## Ti$_3$Ge$_2$O$_{10}$ (Cmm2)
HSE06 hybrid DFT results
calculated energy band gap: 3.20 eV

## KGeO$_5$P (Pna2$_1$)
GW (G0W0 from r²SCAN) results
calculated energy band gap: 6.96 eV

## ZnCu$_2$SiTe$_2$S$_2$ (C2)
r²SCANh results
calculated energy band gap: 1.77 eV

## ZnTiO3 (P21/c)
r²SCANh results
calculated energy band gap: 4.16 eV
experimental value: ZnTiO3 (R-3): band gap = 3.1 eV